HISS predicts that a (100) film of Co2Ge (about 7 Å thick, with Ni for the outermost Co) has a magnetic moment of 0.90 μB per atom.